Simulation summary

formula  system  method  remark  initial-state Ga 1s binding-energy shift (relative to its element's mean in the defect-free film) [eV]  initial-state Ga 1s binding-energy shift (relative to the same atom without the defect) [eV]
amorphous InGaZnO4 of low density (5.53 g/cm³)  Ga atom (bonded to 5 O; 3.94 Å from the defect) at an O vacancy (charge 0; the missing O was bonded to 2 In and 1 Ga; nearest metals In at 1.5 Å, In at 2.0 Å, Ga at 2.9 Å, Ga at 3.2 Å and In at 3.2 Å)  r2SCAN  not checked against measurements; a learned potential made the glass; with the core hole its sign may differ  -0.29  -0.08